Calculated properties

According to DFT-r2SCAN, an O atom (bonded to 1 In, 1 Ga and 2 Zn; 3.36 Å from the defect) at an O vacancy holding two H (charge +2; as one H on metal and a hydroxyl; the missing O was bonded to 1 Ga and 2 Zn; nearest metals Ga at 1.8 Å, Zn at 2.5 Å, Zn at 2.8 Å, In at 3.1 Å and Ga at 3.7 Å) in amorphous InGaZnO4 of low density (4.75 g/cm³) (remark: such values missed their lab check; a learned potential made the glass) has a ¹⁷O quadrupolar coupling constant C_Q of 3.08 MHz and an electric field gradient asymmetry parameter of 0.44.